Calculated properties

hexagonal LaCuGa [P63/mmc] by DFT (r2SCAN) → Re(ε) at 633 nm -4.4, imaginary part of the relative permittivity at 633 nm 8.4
orthorhombic Pr2(CN2)NBr [Cmmm] by r²SCAN shifted to the HSE06 gap (remark: 4f levels left out) → calculated absorption edge offset above Eg 0.80 eV, E_onset (direct absorption, α = 10/μm) 4.36 eV, direct absorption coefficient at 589 nm 0.00 per μm, ideal solar cell efficiency for a 0.5 μm thick absorber with direct absorption only 1.8 %
triclinic CH2N4 [P1] by r²SCAN+rVV10 → C45 12.6 GPa, C46 -2.6 GPa, C56 -3.8 GPa
tetragonal ErMn12 [I-4m2] by DFT (r2SCAN) → mean imaginary dielectric constant ε₂ due to interband transitions at wavelengths of 800 to 2500 nm 34
CuSnP2 [I-42d] by DFT (r2SCAN) → Re(ε) at 633 nm 3.5, imaginary part of the relative permittivity at 633 nm 2.5
monoclinic NiPt3Si4 [P21/m] by DFT (r2SCAN) → shear modulus μ 83.8 GPa, Young's modulus (Y) 219 GPa, Poisson's ratio ν 0.31, theoretical density 11 g cm⁻³, bulk modulus B 189 GPa, universal elastic anisotropy index 0.26
monoclinic Hf2RhGa3 [Cm] by DFT (r2SCAN) → closest Rh–Ga contact distance 2.45 angstrom, shortest Ga–Ga distance 2.52 angstrom, closest Hf–Ga contact distance 2.87 angstrom, closest Hf–Rh contact distance 2.87 angstrom
monoclinic SiS2 [P21/c] by GW (G₀W₀@r²SCAN) → calculated VBM–CBM gap 4.87 eV